First-principles data

| Crystal | System | Method | Remark | Shortest carbon–ruthenium distance, from the molecule to the surface [Å] | Shortest Ru–Ru distance between the molecule and the surface [Å] | Shortest distance from the molecule's Ru to an inhibitor's S [Å] | Height of the precursor Ru atom above the topmost heavy atom of the undisturbed layer [Å] | net Bader charge on the adsorbed molecule [e] |
|---|---|---|---|---|---|---|---|---|
| Ru (0001), bare | bis(ethylcyclopentadienyl)ruthenium adsorbed on a full inhibitor layer of diethyl sulfide (bound by Et2S → C2H5S* + C2H5*; 2.5 per nm²), less one molecule per cell,, 1.57 nm² of surface per supercell | r2SCAN+rVV10 | the inhibitors move aside, over an unknown barrier | 2.24 | 2.70 | 2.35 | -1.6 | -0.24 |